Simulation summary

[RPBE at r²SCAN's lattice] cubic diamond (C), carbon-carbon pair (C_i–C_i), charge state 0, C1 symmetry (remark: the defect has a further local mode, which wasn't calculated): smallest bond length r(C–C) in the defect center = 1.292 Å, bond length C–C, 4th shortest at the defect = 1.383 Å
[RPBE at r²SCAN's lattice] 4H-SiC, carbon-sulfur pair (C_i–S_C), 4H polytype, +1 charge state, C1 symmetry: C-C bond distance at the defect site = 1.419 Å
[DFT-r2SCAN] hexagonal BN, carbon-carbon pair (C_N–C_B), C_2v configuration in charge state 0, lattice parameters fixed to experiment: C-C bond distance at the defect site = 1.373 Å, total magnetic moment (spin contribution) = 0 Bohr magnetons